First-principles data

tin tungsten oxide SnWO$_{5}$ [No. 26]
functional: GGA-PBEsol
remark: doubtful
direction-averaged hole mass m$_{h}$ (harmonic mean): 3.617 m0

ordered Ba$_{0.5}$Sr$_{0.5}$HfO$_{3}$ [P4/mmm], +4.5% [001]/[110] shear strain
functional: GLLB-SC
remark: doubtful
direction-averaged hole mass m$_{h}$ (harmonic mean): 1.729 m0

PF5 [P63/mmc]
functional: r2SCAN+D3(BJ)
remark: doubtful
direction-averaged hole mass m$_{h}$ (harmonic mean): 7.989 m0

α-Sr$_{3}$P$_{2}$O$_{8}$ [No. 166], +2% uniaxial strain along [11-20]
functional: WC
direction-averaged hole mass m$_{h}$ (harmonic mean): 1.883 m0
total energy per atom referenced to zero strain: 2.022 meV per atom
longitudinal stress in uniaxial tension (+) or compression (−): 2.542 GPa

magnesium aluminum nitride Mg$_{3}$Al$_{2}$N$_{4}$ [No. 15], +1% biaxial strain in the (100) plane
functional: DFT-LDA
remark: doubtful
direction-averaged hole mass m$_{h}$ (harmonic mean): 0.744 m0

chalcopyrite CdGeP$_{2}$ [No. 122]
functional: r2SCAN+rVV10
direction-averaged hole mass m$_{h}$ (harmonic mean): 0.188 m0

Mg$_{3}$Zn$_{4}$S$_{3}$Se$_{4}$ [No. 44]
functional: GGA-PBEsol
direction-averaged hole mass m$_{h}$ (harmonic mean): 0.438 m0

B3PAsSb [Imm2]
functional: DFT-LDA
direction-averaged hole mass m$_{h}$ (harmonic mean): 0.243 m0
G$_{VRH}$: 119.7 GPa
Young's modulus (Voigt–Reuss–Hill average): 279.5 GPa
isotropic Poisson ratio (VRH): 0.168
Vickers hardness (empirical model): 18.07 GPa

H$_{4}$ScNF$_{4}$ [No. 140], at 6 GPa
functional: DFT-LDA
remark: doubtful
direction-averaged hole mass m$_{h}$ (harmonic mean): 1.374 m0

lithium aluminum tin oxide LiAlSn$_{2}$O$_{6}$ [No. 25]
functional: LAK
direction-averaged hole mass m$_{h}$ (harmonic mean): 2.321 m0

tantalum vanadium oxide Ta$_{3}$VO$_{10}$ [No. 6]
functional: optB88-vdW+U
direction-averaged hole mass m$_{h}$ (harmonic mean): 2.942 m0

strontium hafnium tin oxide Sr$_{2}$HfSnO$_{6}$ [No. 124]
functional: MS2
remark: doubtful
direction-averaged hole mass m$_{h}$ (harmonic mean): 1.889 m0

lead zinc selenide PbZnSe$_{2}$ [No. 156]
functional: GLLB-SC
direction-averaged hole mass m$_{h}$ (harmonic mean): 0.494 m0

bronze-phase TiO$_{2}$
functional: GFN1-xTB (tight binding)
remark: doubtful
direction-averaged hole mass m$_{h}$ (harmonic mean): 3.035 m0
observed: TiO2 (anatase, I41/amd): hole mass = 0.8 m_e (298 K)

GeHf$_{5}$N$_{8}$ [No. 82]
functional: GGA-PBEsol
direction-averaged hole mass m$_{h}$ (harmonic mean): 1.598 m0

SbBN$_{2}$ [No. 12], +2.4% biaxial strain in the (100) plane, other dimensions held
functional: rVV10
remark: doubtful: the gap is so narrow that the bands may be inverted
direction-averaged hole mass m$_{h}$ (harmonic mean): 0.606 m0

Ta$_{3}$NbN$_{4}$O$_{4}$ [No. 8]
functional: r2SCAN meta-GGA
remark: doubtful
direction-averaged hole mass m$_{h}$ (harmonic mean): 1.203 m0

ScYAlN3 [P3m1]
functional: DFT-LDA
remark: doubtful: the gap is so narrow that the bands may be inverted
direction-averaged hole mass m$_{h}$ (harmonic mean): 0.429 m0

scandium indium gallium oxide ScInGa$_{2}$O$_{6}$ [No. 146], +1.5% biaxial strain in the (0001) plane
functional: GGA-PBE
remark: doubtful
direction-averaged hole mass m$_{h}$ (harmonic mean): 2.101 m0

ordered Sc$_{0.5}$Al$_{0.5}$N [No. 12], -0.8% biaxial strain in the (010) plane
functional: vdW-DF-cx
direction-averaged hole mass m$_{h}$ (harmonic mean): 0.427 m0

Ga2Al2SnO8 [C2/m]
functional: GGA-PBEsol
remark: doubtful
direction-averaged hole mass m$_{h}$ (harmonic mean): 3.320 m0

lead chromium molybdenum oxide Pb$_{2}$CrMoO$_{8}$ [No. 119]
functional: GGA-PBE
remark: doubtful
direction-averaged hole mass m$_{h}$ (harmonic mean): 0.679 m0

SrBaMg4Sb4 [P2/m]
functional: PBEsol+U
direction-averaged hole mass m$_{h}$ (harmonic mean): 0.217 m0

barium strontium titanium oxide BaSrTi$_{2}$O$_{6}$ [No. 123]
functional: PBEsol+U
remark: doubtful
direction-averaged hole mass m$_{h}$ (harmonic mean): 1.097 m0